Computed values

At the r²SCAN+rVV10 level, a surface Ga atom (bonded to 3 O, and to Cl of the adsorbate; level with the adsorbate-free surface's top heavy atom) beside intact adsorbed MoO2Cl2 on bare β-Ga2O3(010) (coverage 0.73 per nm²) (remark: the surface is metastable, as it has a lower form; at best metastable, as a reacted form is lower) shows a shortest Ga-O bond distance of 1.75 Å, a largest bond length d(Ga–O) of 1.89 Å and a Ga–Cl(ads) bond length of 2.28 Å.